{"compound": "TaNO", "space_group": "No. 12", "system": "(110) slab, 11.1 Å thick film", "method": "MACE-MPA-0 (machine-learned potential)", "surface energy [J/m2]": 0.85}
{"compound": "perovskite MgGeO3", "system": "(100) slab, 5.1 Å thick film", "method": "PBEsol+D3(BJ)", "remark": "doubtful: it includes the strain energy of another functional's geometry", "surface energy [J/m2]": 1.77}
{"compound": "Cd2P3Cl", "space_group": "No. 15", "system": "(001) slab, 11.3 Å thick film", "method": "SCAN", "remark": "doubtful: it includes the strain energy of another functional's geometry", "surface energy [J/m2]": 0.81}
{"compound": "Pd2Ni5", "space_group": "No. 12", "system": "(100) slab, 12.0 Å thick film", "method": "LDA", "remark": "doubtful: it includes the strain energy of another functional's geometry", "surface energy [J/m2]": 2.95}
{"compound": "FeNiB2", "space_group": "No. 38", "system": "(010) slab, 4.3 Å thick film", "method": "PET-OMat-S (machine-learned potential)", "surface energy [J/m2]": 2.84}
{"compound": "AgInTe2", "space_group": "R3m", "system": "(11-20) surface, 8.8 Å film", "method": "PBEsol", "surface energy [J/m2]": 0.24}
{"compound": "MgZnO2", "space_group": "No. 123", "system": "(110) slab, 10.6 Å thick film", "method": "PBE", "remark": "doubtful: it includes the strain energy of another functional's geometry", "surface energy [J/m2]": 0.64}
{"compound": "ScInN2", "space_group": "No. 123", "system": "(110) slab, 9.2 Å thick film", "method": "r²SCAN+SOC", "remark": "doubtful: it includes the strain energy of another functional's geometry", "surface energy [J/m2]": 1.14}
{"compound": "NiSi", "space_group": "Pmmn", "system": "(010) surface, 6.5 Å film", "method": "MACE-MPA-0 (machine-learned potential)", "remark": "doubtful", "surface energy [J/m2]": 1.67}
{"compound": "Sc3Al2N5", "space_group": "No. 12", "system": "(100) slab, 13.3 Å thick film", "method": "MACE-MPA-0 (machine-learned potential)", "surface energy [J/m2]": 2.67}
{"compound": "InGaBP3", "space_group": "No. 156", "system": "(11-20) slab, 7.5 Å thick film", "method": "PBE+D3", "remark": "doubtful: it includes the strain energy of another functional's geometry", "surface energy [J/m2]": 0.47}
{"compound": "MgGeN2", "space_group": "No. 166", "system": "(11-20) slab, 4.4 Å thick film", "method": "PBEsol", "surface energy [J/m2]": 2.46}